First-principles data

| crystal | symmetry | case | theory | remark | γ_surf [J m-2] |
|---|---|---|---|---|---|
| GeOsSc | #189 | (10-10)-oriented surface, d_slab = 18.0 Å | SevenNet-l3i5 (machine-learned potential) | - | 1.50 |
| GeTi5 | #65 | (1 0 0)-oriented surface, d_slab = 5.8 Å | r2SCAN+SOC | doubtful: it includes the strain energy of another functional's geometry | 1.81 |
| Y2Se3 | Fddd | (001) surface, 18.1 Å film | DFT (PBEsol) | - | 0.52 |
| MnTa3 | #123 | (1 1 0)-oriented surface, d_slab = 8.8 Å | HSE06 hybrid DFT | doubtful: it includes the strain energy of another functional's geometry | 3.11 |
| Ga2NTa4 | #55 | (1 0 0)-oriented surface, d_slab = 10.8 Å | DFT (PBEsol) | - | 2.85 |
| Y2Ge3N4O3 | P-421m | (100) surface, 7.8 Å film | MACE-MPA-0 (machine-learned potential) | - | 1.51 |
| Ni4CuSe8 | F-43m | (001) surface, 14.8 Å film | rev-vdW-DF2 | doubtful: it includes the strain energy of another functional's geometry | 0.45 |
| Ag5Ba6Pd | #65 | (1 0 0)-oriented surface, d_slab = 8.4 Å | HISS | doubtful: it includes the strain energy of another functional's geometry | 0.41 |
| GeSi2Ti6 | #189 | (10-10)-oriented surface, d_slab = 17.8 Å | HSE06 hybrid DFT | doubtful: it includes the strain energy of another functional's geometry | 2.58 |
| C4SiTiW2 | #156 | (11-20)-oriented surface, d_slab = 6.4 Å | r2SCAN meta-GGA | doubtful: the cells may differ in a second way, such as a distortion that only some of them made, so their differences needn't come from the stated change | 1.52 |
| Ba2ZnNAs | P21/m | (010) surface, 8.3 Å film | DFT (PBEsol) | - | 0.76 |
| Co2Fe3Ni | #156 | (11-20)-oriented surface, d_slab = 6.1 Å | PET-OMat-S (machine-learned potential) | not the ground state | 2.42 |
| Au2Ba2Sn | #71 | (1 0 0)-oriented surface, d_slab = 9.5 Å | HSE06 hybrid DFT | doubtful: it includes the strain energy of another functional's geometry | 0.56 |
| BiCa2MnO6 | #12 | (0 1 0)-oriented surface, d_slab = 5.6 Å | r2SCAN+rVV10 | not the ground state | 0.87 |
| AuAg5Zn6 | C2/m | (100) surface, 6.8 Å film | r2SCAN meta-GGA | - | 0.93 |
| MgPbS3Sn | #156 | (11-20)-oriented surface, d_slab = 5.9 Å | DFT-LDA | doubtful: it includes the strain energy of another functional's geometry | 0.70 |
| Co2Ni3Pt | #38 | (0 1 0)-oriented surface, d_slab = 7.7 Å | HSEsol | doubtful: it includes the strain energy of another functional's geometry | 2.02 |
| Al2Se3 | #44 | (1 1 0)-oriented surface, d_slab = 14.5 Å | DFT (PBEsol) | - | 0.45 |
| CoFe6 | #139 | (1 1 0)-oriented surface, d_slab = 5.9 Å | MACE-MPA-0 (machine-learned potential) | - | 2.44 |
| AuNSr2 | #160 | (11-20)-oriented surface, d_slab = 3.8 Å | DFT (PBEsol) | - | 0.54 |
| AlAsGa2N2 | #44 | (1 0 0)-oriented surface, d_slab = 6.8 Å | DFT-LDA | doubtful: it includes the strain energy of another functional's geometry | 1.09 |
| MgRhSb | #216 | (1 1 0)-oriented surface, d_slab = 13.1 Å | HSE06 hybrid DFT | doubtful: it includes the strain energy of another functional's geometry | 1.00 |
| NbO4V | #35 | (0 1 0)-oriented surface, d_slab = 10.0 Å | BEEF-vdW | doubtful: it includes the strain energy of another functional's geometry | 0.51 |
| CdZn4S2Se3 | R3m | (11-20) surface, 7.9 Å film | r2SCAN meta-GGA | - | 0.42 |
| In2OTi6 | #164 | (10-10)-oriented surface, d_slab = 10.2 Å | DFT-LDA | doubtful: it includes the strain energy of another functional's geometry | 1.93 |
| GaNbO4 | Pnc2 | (110) surface, 8.5 Å film | DFT-LDA | doubtful: it includes the strain energy of another functional's geometry | 1.59 |
| NiRhY4 | #15 | (0 0 1)-oriented surface, d_slab = 5.0 Å | DFT (PBEsol) | - | 1.06 |
| La6IrSn2 | P-62m | (10-10) surface, 14.7 Å film | r2SCAN meta-GGA | - | 0.79 |
| BiCo2O6 | #162 | (11-20)-oriented surface, d_slab = 7.3 Å | DFT-LDA | doubtful: it includes the strain energy of another functional's geometry | 1.79 |
| LuO3Y | #148 | (0001)-oriented surface, d_slab = 9.9 Å | r2SCAN meta-GGA | - | 1.60 |
| Cd4ZnS4Se | Imm2 | (010) surface, 8.1 Å film | PET-OMat-S (machine-learned potential) | - | 0.32 |
| CsI3Mg | #194 | (10-10)-oriented surface, d_slab = 21.1 Å | sX-LDA | doubtful: it includes the strain energy of another functional's geometry | 0.09 |